Compound; System; Theory; Remark; Result
free-standing cubic (P-43m) HfO2(111) slab with 5 cation layers; at -4.5% biaxial strain, bare, held to its symmetry; r²SCAN+rVV10; "not checked against measurements; keeps its phase only while its symmetry is held"; "spacing between cation layers 1 and 2 (counted from the polarization's positive face) 3.072 Å; spacing between cation layers 2 and 3 (counted from the polarization's positive face) 3.143 Å; spacing between cation layers 3 and 4 (counted from the polarization's positive face) 3.144 Å; spacing between cation layers 4 and 5 (counted from the polarization's positive face) 3.136 Å"
Pca2_1 ZrO2 (001) slab in vacuum (5 cation layers); polar axis along c, clean surfaces, labeled by the as-cut polarization; r²SCAN+rVV10; "not checked against measurements; the film left that phase as it relaxed, and what it became depends on the search"; "spacing between cation layers 1 and 2 (counted from the polarization's positive face) 2.666 Å; spacing between cation layers 2 and 3 (counted from the polarization's positive face) 2.662 Å; spacing between cation layers 3 and 4 (counted from the polarization's positive face) 2.661 Å; spacing between cation layers 4 and 5 (counted from the polarization's positive face) 2.564 Å"
substrate-free Hf0.5Zr0.5O2 film 4 cation layers thick, cut parallel to the (211) plane of the antipolar Pbca crystal; Miller indices referred to a 10.0 × 5.2 × 5.1 Å cell, alternating Hf and Zr planes, clean surface; r²SCAN+rVV10; not checked against measurements; "spacing between cation layers 1 and 2 (counted from the face with the higher vacuum level) 2.955 Å; spacing between cation layers 2 and 3 (counted from the face with the higher vacuum level) 2.953 Å; spacing between cation layers 3 and 4 (counted from the face with the higher vacuum level) 2.956 Å"